| Formula | Space group | Method | Result | experiment |
|---|---|---|---|---|
| InAlF4 | C2/c | r2SCAN | electronic contribution to the dielectric constant from r2SCAN 3.39 | - |
| Cu grown on Rh(100) at 450 K with a deposition rate of 0.5 ML/s | - | VASP (PBE) | surface diffusion barrier on terraces 0.561 eV; log₁₀ of the island number density in cm⁻² 12.06; exposed seed area fraction after 1 ML of deposition 7.99 %; fraction of atoms that exchange places with seed atoms 0.0 % | - |
| LiOH·H2O | C2/m | r2SCAN | crystal density 1.55 g cm⁻³; energy relative to the most stable decomposition products -18 meV per atom; energy of cohesion 3.74 eV per atom | density = 1.51 g/cm³ (monoclinic) |
| Pt3Cd | Pmma | PBE | formation energy from the elements -0.2 eV per atom | - |